compound; system; theory; remark; solute contribution to the specific grain boundary resistance [fΩ m²]; RA product [fΩ m²]; mean electron reflection probability [%]; Landauer conductance divided by cross-sectional area [×10¹⁵ S/m²]
Ta-doped Σ17(530)[001] symmetric tilt grain boundary in bcc Mo; solute in place of Mo, solute density per area 3.46 nm⁻²; PBEsol + Landauer transport; "the same calculation in r2SCAN missed its lab check on pure metals' clean boundaries; may not be converged"; 0.064; 0.875; 52.0; 0.5940
Ta in fcc Ir (at the Σ7 (321)[-111] STGB); solute in place of Ir, solute density per area 1.21 nm⁻²; PBEsol + Landauer transport; "the same calculation in r2SCAN missed its lab check on pure metals' clean boundaries; may not be converged"; 0.032; 0.756; 60.4; 0.7992
Ta in the Cu (fcc) Σ7 (111) twist grain boundary; solute in place of Cu, solute density per area 0.86 nm⁻²; PBEsol + Landauer transport; "the same calculation in r2SCAN missed its lab check on pure metals' clean boundaries; the solute changed the boundary's structure; may not be converged"; 0.115; 0.221; 19.8; 0.8950
Mg at the Σ = 9 (114)[1-10] symmetric tilt grain boundary in bcc W; solute in place of W, solute density per area 2.35 nm⁻²; PBEsol + spin-orbit coupling + Landauer transport; "the same calculation in r2SCAN missed its lab check on pure metals' clean boundaries; the functionals differ widely on the added resistance; may not be converged"; 0.060; 1.66; 57.3; 0.3449